{"formula": "half-Heusler hafnium nickel tin", "xc": "revPBE", "energy of formation [eV per atom]": -0.6}
{"formula": "monoclinic Sn5Cu6", "xc": "BLYP", "energy of formation [eV per atom]": 0.1, "experimental value": "formation enthalpy -77.4 kJ/mol (η', 298 K)"}
{"formula": "YInO3", "sg": "P63cm", "xc": "r2SCAN", "energy of formation [eV per atom]": -2.9}
{"formula": "orthorhombic silicon disulfide", "xc": "r2SCAN", "energy of formation [eV per atom]": -0.8, "experimental value": "formation enthalpy -250.6 kJ/mol, or -0.8658 eV/atom (298 K)"}